AlIn4P2Sb3 (space group Cm) | PET-OMat-S (machine-learned potential) | Hill-averaged shear modulus G_H 24.25 GPa | E_Hill 61.92 GPa | maximum zone-centre phonon frequency ω_max of the modelled cell 324.1 cm-1 | alloy formation enthalpy from the Imm2 parent compounds In5P2Sb3 and Al5P2Sb3 12.38 meV atom⁻¹ | ν (Hill average) 0.277 | empirically estimated Vickers hardness 3.662 GPa
mercury zinc selenide (Hg3ZnSe4) (space group I-42m) | PET-OMat-S (machine-learned potential) | Hill-averaged shear modulus G_H 16.82 GPa | E_Hill 44.84 GPa | second-order elastic constant C11 57.62 GPa | second-order elastic constant C12 38.46 GPa | second-order elastic constant C13 38.22 GPa | second-order elastic constant C33 57.03 GPa
La3ScO6 (space group R3) | MACE-MPA-0 (machine-learned potential) | Hill-averaged shear modulus G_H 45.75 GPa | E_Hill 120.9 GPa | maximum zone-centre phonon frequency ω_max of the modelled cell 548.4 cm-1 | alloy formation enthalpy from the R-3c parent compounds La2O3 and Sc2O3 26.21 meV atom⁻¹ | ν (Hill average) 0.321 | longitudinal wave speed c_L in a polycrystal 5.478 km/s
SrMgAuAg (space group R3m) | PET-OMAD-S (machine-learned potential) | Hill-averaged shear modulus G_H 22.46 GPa | E_Hill 56.99 GPa | second-order elastic constant C11 89.16 GPa | second-order elastic constant C12 38.53 GPa | second-order elastic constant C13 18.73 GPa | second-order elastic constant C33 56.28 GPa
La4Zn4SiGe3 (space group Imm2) | PET-OMAD-S (machine-learned potential) | Hill-averaged shear modulus G_H 46.89 GPa | E_Hill 115.8 GPa | maximum zone-centre phonon frequency ω_max of the modelled cell 323.7 cm-1 | alloy formation enthalpy from the P63/mmc parent compounds LaZnSi and LaZnGe -1.254 meV atom⁻¹ | ν (Hill average) 0.235 | longitudinal wave speed c_L in a polycrystal 4.520 km/s
GaAl4NAs4 (space group Cm) | GFN1-xTB (tight binding) | Hill-averaged shear modulus G_H 30.56 GPa | E_Hill 79.68 GPa | ν (Hill average) 0.304
Bi4Sb2Se4S2Te3 (space group P-1) | PET-OMat-S+D3(BJ) (machine-learned potential) | Hill-averaged shear modulus G_H 18.06 GPa | E_Hill 46.26 GPa | maximum zone-centre phonon frequency ω_max of the modelled cell 221.6 cm-1 | alloy formation enthalpy from the P-1 parent compounds Bi6Se4S2Te3 and Sb6Se4S2Te3 -2.187 meV atom⁻¹ | ν (Hill average) 0.281
iridium platinum germanide (Ir2PtGe4) (space group C2/m) | PET-OMat-S (machine-learned potential) | Hill-averaged shear modulus G_H 46.45 GPa | E_Hill 122.0 GPa | ν (Hill average) 0.314 | longitudinal wave speed c_L in a polycrystal 3.900 km/s | polycrystalline transverse sound velocity 2.031 km/s | Debye characteristic temperature from elastic data 256.6 K
chromium manganese cobalt silicide (CrMnCoSi) (space group F-43m) | r2SCAN meta-GGA (remark: doubtful) | Hill-averaged shear modulus G_H 38.59 GPa | E_Hill 108.3 GPa | second-order elastic constant C11 198.5 GPa | second-order elastic constant C12 180.0 GPa | second-order elastic constant C44 89.08 GPa | ν (Hill average) 0.403
barium gold antimonide (Ba2AuSb) (space group Fm-3m) | r2SCAN meta-GGA | Hill-averaged shear modulus G_H 18.25 GPa | E_Hill 46.52 GPa | ν (Hill average) 0.275 | longitudinal wave speed c_L in a polycrystal 2.903 km/s | polycrystalline transverse sound velocity 1.617 km/s | Debye characteristic temperature from elastic data 163.4 K
Cu2In2SeS3 (space group C2) | PET-OMat-S (machine-learned potential) | Hill-averaged shear modulus G_H 23.80 GPa | E_Hill 63.21 GPa | maximum zone-centre phonon frequency ω_max of the modelled cell 291.9 cm-1 | alloy formation enthalpy from the I-42d parent compounds CuInSe2 and CuInS2 2.546 meV atom⁻¹ | ν (Hill average) 0.328 | longitudinal wave speed c_L in a polycrystal 4.360 km/s
Mg6SeS5 (space group Pm) | PET-OMAD-S+D3(BJ) (machine-learned potential) | Hill-averaged shear modulus G_H 14.84 GPa | E_Hill 41.00 GPa | maximum zone-centre phonon frequency ω_max of the modelled cell 372.1 cm-1 | alloy formation enthalpy from the R3m parent compounds MgSe and MgS 3.930 meV atom⁻¹ | ν (Hill average) 0.381 | longitudinal wave speed c_L in a polycrystal 5.700 km/s